With WC, we obtain for the NiCu5(11-20) surface [P-3m1] (slab thickness = 7.5 Å) a work function of 4.37 eV. Calculations on a Se substitutional on Ga (Se_Ga) in orthorhombic perovskite lanthanum gallate (substituted fraction x = 1/8) with r2SCAN yield a calculated E_gap (HOMO-LUMO) of 0.931 eV. With BEEF-vdW, we obtain for a neutral Ag vacancy (site 1 of 3) in Ag5Al [Cmmm] (36-atom cell) (remark: doubtful) an electronic DOS in a window of about ±0.4 eV centered on the Fermi energy of 0.309 states/eV per atom. With HSE06, we obtain for CsRb3C4O4 [Amm2] a cell volume per atom of 19.8 Å³/atom. With BEEF-vdW, we obtain for the vanadium digermanide(11-20) surface [P6_222] (slab thickness = 6.3 Å) an electronic DOS in a window of about ±0.2 eV centered on the Fermi energy of 0.648 states/eV per atom. With r2SCAN, we obtain for RaCa2Sb2 [P-3m1] a cell volume per atom of 40.6 Å³/atom. With PBEsol, we obtain for a neutral vacancy on the In sublattice (V_In) (6-fold site) in CuIn4MnSe8 [R3m] (28-site supercell) an average outward breathing displacement of the defect's nearest neighbours of -0.124 Å and a maximum host-atom displacement Δr_max of 0.968 Å. Calculations on the HfCu4Zn4(110) surface [I4/mmm] (slab thickness = 11.9 Å) with HSE06 yield an electronic DOS in a window of about ±0.2 eV centered on the Fermi energy of 0.358 states/eV per atom. Calculations on Pb5SnS5Se [P3m1] with mTASK yield a calculated largest energy gap near the Fermi level of 1.270 eV and a calculated E_gap (HOMO-LUMO) of 1.270 eV. With PET-OMAD-S (machine-learned potential), we obtain for the SrCuBi(11-20) surface [P-6m2] (slab thickness = 18.2 Å) a surface energy γ of 0.71 J/m2. With revM06, we obtain for K2Sb2SSe3 [P1] a calculated band gap Eg of 3.34 eV. With MS-PBEl, we obtain for the LiVTiSe4(010) surface [Cm] (slab thickness = 8.7 Å) (remark: doubtful) a net magnetization of 0.17 Bohr magnetons per atom. With r2SCAN+D3(BJ)-ATM, we obtain for the Ta10W(001) surface [C2/m] (slab thickness = 12.3 Å) a work function of 3.93 eV. Calculations on a neutral vacancy on the Se sublattice (V_Se) in MnNiSe2 [P-3m1] (36-site supercell) with r2SCAN yield an average outward breathing displacement of the defect's nearest neighbours of -0.012 Å and a maximum host-atom displacement Δr_max of 0.211 Å. With PBEsol, we obtain for the Ca3Sn(0001) surface [P6_3/m] (slab thickness = 11.0 Å) a work function of 3.07 eV. With optB88-vdW, we obtain for an Ir substitutional on Rh (Ir_Rh) (9-fold site) in ZrRhSn [P-62c] (substituted fraction x = 1/12) (remark: doubtful: it includes the strain energy of another functional's geometry) a substitutional energy of 0.16 eV. Calculations on a film, in (110) orientation, of Pd2AuZn (~9 Å thick, outermost Au replaced by Cu) with PBEsol yield a ⟨dNN⟩ of 2.588 Å, a geometric thickness (center to center of the outermost atoms) of 6.583 Å and a nearest-neighbor distance between a substituted site and the rest of the film of 2.553 Å. With PBEsol+D3(BJ), we obtain for BeCd3TeSe3 [R3m] (remark: doubtful: it includes the strain energy of another functional's geometry) a BeCd3Se4–BeCd3Te4 mixing energy (P-43m endmembers as reference) of 13.89 meV per atom. Calculations on Ag2Zn2TeO6 [C2/m] with r2SCAN+D3(BJ) yield a formation enthalpy of -1.06 eV atom⁻¹. Calculations on Ca2Mg6Y [P6/mmm] with rVV10 yield an electronic DOS in a window of about ±0.4 eV centered on the Fermi energy of 0.846 states/eV per atom. Calculations on a Mg substitutional on Au (Mg_Au) in sodium aurate [Cmcm] (substituted fraction x = 1/8) with PBEsol yield a cell spin magnetic moment of 0.926 Bohr magnetons and a largest atomic spin magnetic moment of 0.075 Bohr magnetons. With PBEsol, we obtain for an Au substitutional on Ag (Au_Ag) (10-fold site) in Ag3Sn4 [P-1] (substituted fraction x = 1/15) an electronic DOS in a window of about ±0.4 eV centered on the Fermi energy of 0.371 states/eV per atom. With HSE06+D3, we obtain for a two-dimensional crystal of bismuth selenobromide [P3m1] (1-layer) an average electron effective mass of 0.22 m0. With TM, we obtain for a S substitutional on B (S_B) in Nb3B2 [P4/mbm] (substituted fraction x = 1/12) an electronic DOS in a window of about ±0.4 eV centered on the Fermi energy of 0.306 states/eV per atom.